Simulation summary

the entrance-channel complex of the gas-phase HfI₄ + HCOOH → Hf(HCOO)I₃ + HI protolysis (spin-zero state) was studied in ωB97X-D3(BJ), where its H-I distance (bond that the reaction forms) equals 2.43 Å and its H-I Mayer bond order (bond that the reaction forms) equals 0.17.